DFT results

Q: What does PBEsol+DMFT give for cubic Hf2MnIr [Fm-3m, no. 225]?
A: The calculated band gap is 0.00 eV.

Q: What does r²SCAN give for monoclinic KGaS2 [C2, no. 5]?
A: The cell volume per atom is 30.6 Å^3/atom.

Q: What does r²SCAN give for CsPbAs [R3m]?
A: The harmonic mean of the directional hole effective masses is 0.400 mₑ.

Task: estimate the PET-OMat-S (machine-learned potential) result for orthorhombic ordered Hf0.5Ti0.5In0.5Al0.25Ga0.25 [Pmm2, no. 25] (1 + 1 superlattice).
Answer: isotropic shear modulus μ (Hill approximation) 51.88 GPa, Hill-averaged Young's modulus 132.7 GPa, Hill-averaged Poisson ratio 0.279, speed of sound (longitudinal, polycrystalline) 4.448 km/s, transverse sound velocity vt of the polycrystalline aggregate 2.464 km/s and θD from elastic constants 306.7 K